Calculated properties

tetragonal Nb2VSi2 (niobium vanadium silicide) in P4/mbm, no. 127 by DFT (r2SCAN) (remark: metallic, and in good metals electrons carry most of the heat) => electronic thermal conductivity κ_e at 300 K estimated using the Wiedemann-Franz law 15 W/(m·K), ratio of bulk modulus to shear modulus 1.48, v_l 7.55 km s⁻¹, transverse sound velocity 4.50 km s⁻¹, average elastic wave velocity v_m 4.98 km s⁻¹, Debye temperature (Θ_D) 601 K, minimal lattice thermal conductivity (k_min) 1.5 W/(m·K)